Calculated properties

At the DFT (r2SCAN) level, 3R β-copper thiocyanate (R3m) shows an ε(0) of 5.3. According to DFT (r2SCAN), orthorhombic ruthenium sesquisilicide has an ε(0) of 61.8. At the DFT (r2SCAN) level, orthorhombic Dy2O4Sr (Pnma) shows an ε(0) of 19.0. According to r²SCAN and r²SCAN+rVV10, trigonal Ag2CaTe2 (P-3m1) has an ε(0) of 13.6.